First-principles data

ZrBaSi₂O₇ (C2, No. 5) was studied in BLYP, where its electron effective mass m* equals 2.57 mₑ.
Within r2SCAN, GaIn₅P₄As₂ (P1, No. 1) is found to have an electron effective mass m* of 0.06 mₑ.